CaRhFeAsP (Imm2), sheared by +0.75% between the [010] and [001] axes by MS2 → density of states within about 0.2 eV of the Fermi energy 0.400 states/eV per atom
FeTlAl (I4mm) by PET-OMat-S (machine-learned potential) → lowest optical phonon frequency at Γ (imaginary shown as negative) 70.81 1/cm
murdochite-type Mg6MnO8, -0.5% strain applied along the [001] axis by DFT-LDA → net magnetization 0.20 μB/atom
MgCdS2 (P3m1), -1% biaxial strain in the (10-10) plane by HSE06 hybrid DFT → calculated direct band gap 3.020 eV, harmonic mean of the directional hole effective masses 0.612 m_e, E(ε) − E(0) 1.264 meV/atom, half-trace of the in-plane stress tensor (compression negative) -0.838 GPa